- TaF5 on an a-SiO2 surface with an OH density of 4.1 nm⁻², molecular adsorption, coverage 0.69 nm⁻²: r²SCAN+rVV10 (remark: one small patch, and a learned potential made the glass; the surface is metastable, as it has a lower form) net Bader charge of the adsorbate -0.09 e, vacuum level shift upon adsorption 0.42 eV
- HfSn (space group P213), r2SCAN-optimized geometry: LAK (remark: the lattice has imaginary phonons at 295 K in one or more functionals) ballistic conductance per unit area across the (001) plane 0.491 ×10¹⁵ S/m², ballistic conductance per unit area across the (110) plane 0.493 ×10¹⁵ S/m², ballistic conductance per unit area across the (111) plane 0.492 ×10¹⁵ S/m²
- amorphous indium gallium zinc oxide with an atomic ratio of In:Ga:Zn = 5:1:6, In atom (bonded to 5 O and 1 H; to 6 O without the defect; 2.30 Å from the defect) at an O vacancy holding one H (charge +1; as H on metal; the missing O was bonded to 4 In; nearest metals In at 1.9 Å, In at 2.3 Å, In at 2.3 Å, In at 2.4 Å and In at 3.8 Å): LAK on r²SCAN geometries (remark: such values missed their lab check, which had only other elements; a learned potential made the glass) indium-115 quadrupolar coupling C_Q -262 MHz
- gaseous PMe2(nPr): PBE0-D3(BJ) molecular dipole moment 1.26 D, HOMO energy level -6.29 eV, calculated ε_LUMO − ε_HOMO 6.13 eV, ZPE 445.8 kJ mol⁻¹, standard molar entropy S°_m(298 K) 389 J/(mol K), strongest infrared absorption peak, harmonic wavenumber 3118 cm⁻¹
- gas-phase reaction Si(CH3)3(OCH3) + SiH(NH2)3 → SiH(CH3)3 + Si(NH2)3(OCH3), second reactant: a molecular model of a hydride on nitride; surface modeled: silicon nitride: transition-state theory with Eckart tunneling on PBE0-D3(BJ)//ωB97X-D3(BJ) (remark: not checked against measurements) log₁₀ of the rate coefficient in cm³ molecule⁻¹ s⁻¹ at 100 °C in the high-pressure limit -30.7, log₁₀ of the rate coefficient in cm³ molecule⁻¹ s⁻¹ at 200 °C in the high-pressure limit -27.7, log₁₀ of the rate coefficient in cm³ molecule⁻¹ s⁻¹ at 300 °C in the high-pressure limit -25.7, log₁₀ of the rate coefficient in cm³ molecule⁻¹ s⁻¹ at 400 °C in the high-pressure limit -24.3
- Cu6/W(110), not reacted with the substrate: r²SCAN+rVV10 (remark: this method missed its lab check) energy of the heaped or upright form less the flat-lying form 1.07 eV
- tetragonal (P4mm) KNbO3(001) sandwiched between short-circuited Pd(001) electrodes, 17 cation planes thick, ending in NbO2, fcc Pd strained to fit the film, abrupt single-domain model: PBEsol with a finer k-mesh on r²SCAN+rVV10 geometries (remark: the same calculation in r2SCAN+rVV10 missed its lab check; sensitive to the k-mesh; carriers spilled into the film in r2SCAN+rVV10, so barriers and fields reflect a pinned band edge, not the interface; includes any change in the interface's bonding) change in electron Schottky barrier height on polarization reversal (P away from minus toward the electrode) 0.33 eV
- tetragonal (P42/nmc) phase of ZrO2 doped with Be on 3.12% of cation sites, with 1.56% of the O sites vacant for charge compensation, coherent with the (001) plane of the polar phase at 0% biaxial strain, in its own most stable orientation, one SQS supercell (Zr31BeO63): r²SCAN+rVV10 (remark: the tetragonal cell is distorted, and is tetragonal only on average) mean Z* of Be 2.06 e, mean Z* of Zr 5.37 e, mean Z* of O -2.67 e
- amorphous Al2O3 with 2.7 HF nm⁻² adsorbed on the clean surface, simulation cell with a 1.11 nm² cross-section parallel to the surface: RPBE//r²SCAN+rVV10 (remark: a rebuilt layer, which a real surface needn't reach; one patch of a glass that a learned potential made) ΔE_vac vs. the unmodified surface (referenced to the potential deep in the slab) 0.64 eV
- the reaction CH2CH* → C2H2* + H* on Ni/Si-terminated NiSi(111): harmonic transition-state theory on optB88-vdW//rev-vdW-DF2 (remark: the same calculation in rev-vdW-DF2 missed its lab check on barriers) log10(k_1/s⁻¹), forward step, T = 200 °C -0.2, log10(k_1/s⁻¹), forward step, T = 300 °C 2.2, log10(k_1/s⁻¹), forward step, T = 400 °C 3.8, log10 of the backward rate constant in site⁻¹ s⁻¹ at 300 °C and unit coverages 3.3
- Au4In6Rb (space group P-6m2), r2SCAN-optimized geometry: LAK + Boltzmann transport with a constant mean free path (remark: the same calculation in r2SCAN missed its lab check) single-band carrier concentration at 295 K from the absolute value of the mean R_H 1.77 ×10²² cm⁻³, μ_Hall/ℓ (T = 295 K, MFP ℓ in nm) 1.99 cm² V⁻¹ s⁻¹
- amorphous In-Zn oxide (In:Zn = 1:2), O atom (bonded to 1 In and 3 Zn; 3.29 Å from the defect) at an O vacancy (charge 0; the missing O was bonded to 3 In and 1 Zn; nearest metals In at 1.2 Å, Zn at 2.1 Å, In at 2.3 Å, In at 3.1 Å and In at 3.2 Å): HSE06 on r²SCAN geometries (remark: such values missed their lab check; a learned potential made the glass; the structure isn't a minimum in HSE06) C_Q(¹⁷O) 1.23 MHz
- wurtzite-structure GaN containing 33.3 at.% magnesium and 16.7 at.% niobium relative to total cations, σ = 0, single SQS configuration, Ga24Mg16Nb8N48: r²SCAN (remark: not checked against measurements) a-axis lattice parameter 3.306 angstrom, c 5.209 angstrom
- HNMe2 adsorbed on GaN(0001), with OH on three in four of the top Ga atoms and H2O on the rest, coverage 0.95 per nm², reacted: C2H8N (with H from the surface, unbound): HSE06-D3//r²SCAN+rVV10 (remark: not checked against measurements; the slab has an unscreened polarization field; the surface is metastable, as it has a lower form; other products may be lower) adsorption energy with surface reaction, referenced to the gas-phase molecule (exothermic negative) -1.18 eV
- Cu (space group Fm-3m), Si on Cu's site at the intrinsic stacking fault on (111): RPBE on r²SCAN geometries (remark: not checked against measurements) E_seg at the site nearest the fault plane, negative for binding -0.078 eV
- a-In-Zn-O (In:Zn = 5:1) containing an H_i defect, In–H–In bridge in charge state -1, bonds of 1.98 and 2.02 Å, min. H···O separation 2.46 Å: r²SCAN (remark: a learned potential made the glass; this method's wavenumbers just missed their lab check) highest harmonic vibrational frequency of H 1242 cm⁻¹, Bader net charge on hydrogen -0.48 e
- bare TiSi2 (001) substrate (C54 phase), surface Ti atom (bonded to H and 8 Si, and to C and Zn of the adsorbate; 0.1 Å above the adsorbate-free surface's top heavy atom; one of 2 alike) beside intact adsorbed ZnEt2, θ = 0.64 nm⁻²: PBEsol ΔSCF on r²SCAN+rVV10 geometries (remark: its lab check passed, but had no case like this; the thin slab distorts; the surface is metastable, as it has a lower form; its calibration, in a metal, may not carry over) binding energy of the Ti 2p3/2 photoemission line (zero at the Fermi level, calibrated using one measured line) 454.03 eV
- I⁻ + WI⁺ ion-pair channel of gas-phase WI2 under electron impact: B2GP-PLYP-D3(BJ)//ωB97X-D3(BJ) (remark: not checked against measurements) E_th (thermochemical, 0 K) 7.93 eV
- non-crystalline InGaZnO4 formed by cooling at 3 kelvin per picosecond, Zn atom (bonded to 4 O at 1.97 to 1.99 Å), non-defective cell, melt-quench realization 1: LAK on r²SCAN geometries (remark: such values missed their lab check; a learned potential made the glass) ⁶⁷Zn quadrupolar coupling constant C_Q -17.8 MHz
- AlN in the wurtzite structure with 25% Mg and 25% Hf cation substitution and with doped and dopant-free cation planes alternating along c, fully relaxed Al24Mg12Hf12N48 supercell, single-domain: HSE (remark: not checked against measurements) elastic constant C11 275 GPa, elastic constant C12 120 GPa, elastic constant C13 118 GPa, elastic constant C33 191 GPa, elastic constant C44 80 GPa
- aqueous conversion of [Ga(C6H6O7)(H2O)4]⁺ (octahedral, singlet, ligand bound by 1 alcohol O and 1 carboxyl O, protonated at carboxyl O ×2) to [Ga(C6H6O7)(H2O)3]⁺ (octahedral, singlet, ligand bound by 1 alcohol OH and 2 carboxyl O, protonated at carboxyl O and coordinated alcohol O), balanced by liquid water; ligand, in any protonation state: citrate: ωB97M-V/SMD//B3LYP-D4 with 12 explicit outer waters and a learned potential's vibrations (remark: not checked against measurements; unsure by about 10 kJ/mol) Gibbs energy change under standard-state conditions at 25 °C 3.0 kJ mol⁻¹
- amorphous In-Ga-Zn oxide (In:Ga:Zn = 2:1:1), In atom (neighbours O at 2.07, 2.09, 2.15, 2.25, 2.40 and 2.47 Å; nearest metal Zn at 3.03 Å; 4.48 Å from the defect) at an O vacancy (charge +1; the missing O was bonded to 3 In and 1 Zn; nearest metals In at 1.4 Å, In at 2.5 Å, In at 2.6 Å, Zn at 2.6 Å and Zn at 3.6 Å): LAK on r²SCAN geometries (remark: a learned potential made the glass; it may ionize in a larger cell; this form is never the stable one in HSE06) s contribution to the local spin moment in the PAW sphere 0.006 electrons, p-electron spin moment of the atom within its PAW sphere 0.003 electrons, d-orbital spin population in the atom's PAW sphere 0.001 electrons
- amorphous In-Ga oxide (In:Ga = 3:1), O atom (bonded to 2 In and 1 Ga; to 3 In and 1 Ga without the defect; 1.93 Å from the defect) at an O vacancy (charge +2; the missing O was bonded to 3 In and 1 Ga; nearest metals Ga at 1.9 Å, In at 2.3 Å, In at 2.5 Å, In at 2.5 Å and In at 3.4 Å): r²SCAN (remark: not checked against measurements; a learned potential made the glass; includes a lasting rearrangement of the glass; without the cell's charged background, about 0.2 eV higher per unit of positive charge; with the core hole its sign may differ) ΔE_B(O 1s, initial state) with respect to the pristine-film O average -0.01 eV, initial-state O 1s core-level binding energy shift relative to the same atom in the defect-free structure -0.21 eV
- gas-phase PtCl2(CO)2 + HCl → PtHCl3(CO)2 oxidative addition transition state, singlet reaction channel: ωB97X-D3(BJ) bond-breaking Cl···H distance 1.64 angstrom, MBO(Cl–H) for the breaking bond 0.45, r(Pt–Cl) for the bond being formed 2.48 angstrom, Mayer bond order of the forming Pt-Cl bond 0.50, r(Pt–H) for the bond being formed 1.66 angstrom, Mayer bond order of the forming Pt-H bond 0.50